Computed values

formula	space group	case	theory	remark	result
wurtzite GaN with Li on 12.5% of the cation sites and Zr on 25% of the cation sites	-	stress-free, one quasi-random Ga30Zr12Li6N48 cell	r²SCAN	not checked against measurements	ε⊥(0) relative to c at fixed strain 11.46; static dielectric constant parallel to c at constant strain, ε∥^S 18.25
bare Mo(110)	-	reaction Mo(C6H6)2 → C12H11Mo* + H* (by C-H scission), 1.12 nm² cell, gas at 10 Pa	transition-state theory on optB88-vdW//r2SCAN+rVV10	r2SCAN+rVV10 missed its lab check on sticking probabilities; crowded by its periodic images; the adsorbed molecule has a nearly broken bond	Arrhenius activation energy at 250 °C, relative to the adsorbed state 1.03 eV; log10 of the first-order rate constant for reaction of the adsorbed species, in s⁻¹, at 250 °C 3.3
(11-20) 180° domain boundary of R3c LiTaO3	-	the Y wall	HSE06 on r2SCAN+rVV10 geometries	not checked against measurements	wall energy 74.2 mJ/m²; Peierls energy barrier for one-step translation of the whole domain wall 17.9 mJ/m²
Si(111) with one H on each top Si atom	-	etch step (*Si)GeBr3 → *SiBr + GeBr2(g) (GeBr2 leaving), 1.15 nm² supercell	HSE06-D3(BJ)//r2SCAN+rVV10 with a ωB97M-V cluster correction	r2SCAN+rVV10 missed its lab check on barriers	forward activation energy 1.18 eV; reverse activation barrier relative to the adsorbed products 0.88 eV
C	#227	lanthanum at a substitutional site (LaC)	HSE	-	nearest-neighbour distance dNN of La (neighbour: C), charge +2 1.90 Å; lanthanum displacement from the lattice site in the +2 charge state 0.31 Å; nearest-neighbour distance dNN of La (neighbour: C), charge +1 1.88 Å; lanthanum displacement from the lattice site in the +1 charge state 0.34 Å; nearest-neighbour distance dNN of La (neighbour: C), charge 0 1.95 Å; lanthanum displacement from the lattice site in the 0 charge state 0.22 Å
non-crystalline Ga-Zn oxide of metal composition Ga:Zn = 1:5	-	O atom (neighbours Ga at 1.85 Å (which has 4 O), Zn at 1.91 Å (4 O), Zn at 1.93 Å (4 O)), no defects, quench #2	r²SCAN	not checked against measurements; a learned potential made the glass	initial-state oxygen 1s core-electron binding energy minus its mean value in the film without defects -0.22 eV
gaseous MoO2⁺	-	cation of: molybdenum dioxide	ωB97M-V//ωB97X-D3(BJ)	-	ground state multiplicity M 2
nitrogen substituting for oxygen in amorphous InGaZnO4 generated with a cooling rate of 270 K/ps	-	n-type limit (EF at the CBM), chemical potentials set by ½N2 and ½O2, original first shell of the O site: Zn at 1.93 Å, In at 2.06 and 2.13 Å	HISS	a learned potential made the glass; not checked against measurements, and a related check on crystals missed; one site in one model; includes a lasting rearrangement of the glass	energy required to form the defect in charge state +1 6.20 eV
non-crystalline In-Ga oxide of metal composition In:Ga = 1:5	-	O atom (neighbours Ga at 1.81 Å (which has 4 O), Ga at 2.03 Å (6 O), In at 2.20 Å (5 O)), no defects, quench #1	LAK ΔSCF on r2SCAN geometries	not checked against measurements; a learned potential made the glass	XPS chemical shift ΔEb of the O 1s level relative to its mean in the defect-free film -0.19 eV
otherwise H-covered 2×1 Ge(001) under an in-plane strain of +1.5%	-	reaction Cl* + H* → HCl(g) (recombinative desorption) with one atom from each of two neighbouring top atoms that aren't dimerised (GeH-Cl and GeH-H), 2.64 nm² supercell	HSE06-D3(BJ)//r2SCAN+rVV10	not checked against measurements	reaction energy including product desorption 0.60 eV; ΔE(ads. products), pre-desorption reaction energy 0.41 eV; energy required to desorb the gaseous product 0.19 eV
gas-phase dissociative electron attachment e⁻ + iPr-fmd → (CH3)2CHNCH + NiPr⁻	-	parent molecule: the neutral radical of the N,N'-diisopropylformamidinato ligand	r2SCAN-D4//ωB97X-D3(BJ)	not checked against measurements	thermochemical threshold Eth(0 K) 3.24 eV
wurtzite AlN	P63mc	Sn on Al's site, charge +1	r2SCAN + T-matrix	not checked against measurements; the defect's scattering is probably a little low; a weak resonance can come from the cell's size	resonant frequency of phonon–defect scattering 4.1 THz